{"compound": "Cl diffusing along the Σ11 (332)[1-10] STGB of fcc Cu", "method": "RPBE", "remark": "the same calculation in r2SCAN missed its lab check", "Cl_Cu–V_Cu pair migration barrier along [1-10] [eV]": 0.63, "Cl_Cu–V_Cu pair migration barrier along [11-3] [eV]": 1.20, "E_m of the Cl interstitial/interstitialcy along [1-10] [eV]": 0.31, "E_m of the Cl interstitial/interstitialcy along [11-3] [eV]": 1.31}